Calculated properties

## amorphous InGaZnO4 of low density (4.75 g/cm³), O atom (neighbours Ga at 1.86 Å (which has 4 O), Ga at 1.95 Å (4 O), In at 2.05 Å (5 O)), defect-free, quenched sample 1, 1 eV broadening, energy scale calibrated to ZnO's measured peak
r2SCAN with a full core hole results
remark: such values missed their lab check; a learned potential made the glass
photon energy at which the O K-edge absorption cross section first reaches 0.25 Mb: 531.96 eV
E_centroid (O K-edge XAS, 528–548 eV): 538.53 eV
oxygen K-edge absorption peak energy (1st of 2 peaks): 534.6 eV
O K-edge XAS peak position (peak 2 of 2): 538.4 eV